formula  space group  case  functional  remark  result
W6P5N  P-62m  -  SevenNet-l3i5 (machine-learned potential)  -  shear modulus (Hill average) 96.54 GPa; Young's modulus (Hill average) 255.1 GPa; highest zone-centre vibration of the computed cell 473.3 cm⁻¹; energy of mixing from WN and WP in the P-6m2 structure 115.5 meV/atom; Poisson's ratio (Hill average) 0.321; longitudinal speed of sound in a polycrystal 5.298 km/s
ordered HfS1.5Te0.5  C2/m  -  r²SCAN+D3(BJ)  -  formation energy -1.66 eV/atom
Mg2Cd5S5Se2  Cm  Va_Mg (q = 0) center (next to 3 S and 1 Se), 28-atom cell  WC  doubtful: the moment doesn't fit the electron count, so bands are partly filled on this k-mesh  net spin moment of the cell 0.806 μB; largest spin moment on one atom 0.449 μB
Ta5Fe(1 1 0) surface  P4/mmm  9.0 Å film  vdW-DF-cx  -  work function 4.23 eV